{"formula": "tetragonal W₃Mo₃Ni₂", "sg": "No. 99", "case": "neutral W on the Ni site (next to 4 Mo and 8 W), vs. pure elements, 32 atoms/cell", "xc": "MACE-MPA-0 (machine-learned potential)", "formation energy [eV]": 1.8}
{"formula": "WMoSeTe3", "sg": "Pmm2", "case": "neutral Te vacancy (site 3 of 3), 24-atom cell, from the pure elements", "xc": "optB88-vdW", "remark": "doubtful: it includes the strain energy of another functional's geometry", "formation energy [eV]": 2.4}
{"formula": "monoclinic Ag₂SiTe₃", "sg": "No. 14", "case": "neutral Ag vacancy (site 1 of 2), vs. pure elements, 24 atoms/cell", "xc": "r2SCAN", "formation energy [eV]": 0.7}
{"formula": "monoclinic In₃Al₅PAs₇", "sg": "No. 6", "case": "neutral interstitial P, vs. pure elements, 32 atoms/cell", "xc": "LDA", "remark": "doubtful: it includes the strain energy of another functional's geometry", "formation energy [eV]": 2.7}
{"formula": "trigonal Hf₃Zr₂S₆Se₄", "sg": "No. 156", "case": "neutral S vacancy (site 2 of 6), vs. pure elements, 45 atoms/cell", "xc": "r²SCAN+D3(BJ)", "formation energy [eV]": 4.1}
{"formula": "rhombohedral Mg₂CrCo₃S₈", "sg": "No. 166", "case": "neutral Cr on the Co site, vs. pure elements, 28 atoms/cell", "xc": "HSE06", "remark": "not the ground state; doubtful: it includes the strain energy of another functional's geometry", "formation energy [eV]": -1.4}
{"formula": "cubic Cu₆SnO₈", "sg": "No. 225", "case": "neutral interstitial Cu, vs. pure elements, 30 atoms/cell", "xc": "BEEF-vdW", "remark": "doubtful: it includes the strain energy of another functional's geometry", "formation energy [eV]": 1.7}
{"formula": "hexagonal Ba₂AgAuSb₂", "sg": "No. 187", "case": "neutral Au vacancy, vs. pure elements, 24 atoms/cell", "xc": "rSCAN", "remark": "doubtful: it includes the strain energy of another functional's geometry", "formation energy [eV]": 0.9}
{"formula": "trigonal Ba₂Ag", "sg": "No. 157", "case": "neutral Ba vacancy (4-fold site), in the barium-rich limit, using a cell of 27 atoms", "xc": "HSE06", "remark": "doubtful: it includes the strain energy of another functional's geometry", "formation energy [eV]": 0.1}
{"formula": "monoclinic Al₂Si₂O₇", "sg": "No. 14", "case": "neutral Si on the Al site, vs. pure elements, 44 atoms/cell", "xc": "PBEsol", "formation energy [eV]": 4.2}
{"formula": "tetragonal InAl₃As₄", "sg": "No. 115", "case": "neutral Al vacancy (site 1 of 3), vs. pure elements, 32 atoms/cell", "xc": "HSE06", "remark": "doubtful: it includes the strain energy of another functional's geometry", "formation energy [eV]": 4.5}
{"formula": "tetragonal MgNi₉Sb₂", "sg": "No. 123", "case": "neutral Sb vacancy, vs. pure elements, 48 atoms/cell", "xc": "r2SCAN", "remark": "doubtful", "formation energy [eV]": 2.7}
{"formula": "rhombohedral K₂TlSbCl₆", "sg": "No. 146", "case": "neutral K vacancy (site 1 of 2), vs. pure elements, 30 atoms/cell", "xc": "PBEsol+D3(BJ)", "remark": "doubtful: it includes the strain energy of another functional's geometry", "formation energy [eV]": 4.7}
{"formula": "MgRuAs", "sg": "Pnma", "case": "neutral Mg-on-Ru antisite, 24-atom cell, from the pure elements", "xc": "MACE-MPA-0 (machine-learned potential)", "formation energy [eV]": 0.6}
{"formula": "monoclinic La₄SbP₂Se", "sg": "No. 10", "case": "neutral interstitial P, vs. pure elements, 32 atoms/cell", "xc": "r²SCAN+D4", "formation energy [eV]": 1.6}
{"formula": "tetragonal Sr₈ZnBi₅", "sg": "No. 82", "case": "neutral Bi vacancy (site 1 of 2), vs. pure elements, 28 atoms/cell", "xc": "r2SCAN", "formation energy [eV]": 2.7}